According to PET-MAD-S 1.6 (machine-learned potential), Au2HgGeTe4 in I-42m (on the lattice of Au2HgSiTe4) (remark: without LO-TO splitting) has a top zone-centre optical mode of 210 cm⁻¹.

At the PBEsol level, Ta3Se in Pm-3n, cubic (remark: without LO-TO splitting) shows a top zone-centre optical mode of 248 cm⁻¹.

According to HSE06, CdZn2HgSeTe3 in Cm (-1% biaxial strain in the (001) plane) (remark: without LO-TO splitting) has a top zone-centre optical mode of 183 cm⁻¹.

According to vdW-DF2, RhPSe in P213 (remark: without LO-TO splitting) has a top zone-centre optical mode of 344 cm⁻¹.

According to r²SCAN, NbVAu8 in Cmmm (remark: without LO-TO splitting) has a top zone-centre optical mode of 227 cm⁻¹.

At the r²SCAN level, ordered Cd0.8Hg0.2S in I-4m2, tetragonal (remark: without LO-TO splitting) shows a top zone-centre optical mode of 289 cm⁻¹.

At the r²SCAN level, Rb2SeCl6 in Fm-3m, cubic (remark: without LO-TO splitting) shows a top zone-centre optical mode of 285 cm⁻¹.

According to r²SCAN, BiLaO2S in P3m1, trigonal (remark: without LO-TO splitting) has a top zone-centre optical mode of 405 cm⁻¹.

According to HSE06, Pt2Zr4CN in P-3m1, trigonal (remark: without LO-TO splitting) has a top zone-centre optical mode of 512 cm⁻¹.

According to PBEsol, Ga5N2Sb3 in Imm2 (remark: without LO-TO splitting) has a top zone-centre optical mode of 615 cm⁻¹.

At the CHGNet 0.3.0 (machine-learned potential) level, ZnCd2Te3 in P3m1, trigonal (remark: without LO-TO splitting) shows a top zone-centre optical mode of 133 cm⁻¹.

At the SevenNet-0 (machine-learned potential) level, Rb2CsAsF6 in R3, rhombohedral (using the CsRb2SbF6 cell parameters) (remark: without LO-TO splitting) shows a top zone-centre optical mode of 475 cm⁻¹.

According to r²SCAN, AuAgTi in I4mm, tetragonal (remark: without LO-TO splitting) has a top zone-centre optical mode of 223 cm⁻¹.

According to PET-OMAD-S+D3(BJ) (machine-learned potential), Ba3NAs in P6_3/mmc, hexagonal (remark: without LO-TO splitting) has a top zone-centre optical mode of 490 cm⁻¹.

According to PBEsol, ZnTlAs3O6 in R3 (remark: without LO-TO splitting) has a top zone-centre optical mode of 773 cm⁻¹.

At the PBEsol level, Al4PAs2Sb in I-42m, tetragonal (+3% uniaxial deformation along [100], cell otherwise fixed) (remark: without LO-TO splitting) shows a top zone-centre optical mode of 389 cm⁻¹.

According to r²SCAN, Hg4MgSeTe4 in Imm2, orthorhombic (remark: without LO-TO splitting) has a top zone-centre optical mode of 259 cm⁻¹.

At the SevenNet-l3i5 (machine-learned potential) level, TaV2MoO6 in R3 (at 5 GPa) (remark: without LO-TO splitting) shows a top zone-centre optical mode of 701 cm⁻¹.

According to MACE-MPA-0 (machine-learned potential), ZnAgCuSiSTe3 in P1, triclinic (remark: without LO-TO splitting) has a top zone-centre optical mode of 381 cm⁻¹.

At the PET-OMat-S+D3(BJ) (machine-learned potential) level, MgAg2SiTe4 in I-42m (remark: without LO-TO splitting) shows a top zone-centre optical mode of 353 cm⁻¹.

According to HSE06+D3, HfSeH2 in R-3m, rhombohedral (biaxially strained by -1% in the (0001) plane) (remark: without LO-TO splitting) has a top zone-centre optical mode of 1449 cm⁻¹.

At the PBEsol level, RhNa2 in Fm-3m, cubic (at p = 4 GPa) (remark: doubtful; without LO-TO splitting) shows a top zone-centre optical mode of 203 cm⁻¹.

At the PBEsol level, ZnAuZrMg in F-43m, cubic (remark: without LO-TO splitting) shows a top zone-centre optical mode of 248 cm⁻¹.

According to PET-OMAD-S+D3(BJ) (machine-learned potential), HgHBr in P1, triclinic (using the HgHI cell parameters) (remark: without LO-TO splitting) has a top zone-centre optical mode of 4074 cm⁻¹.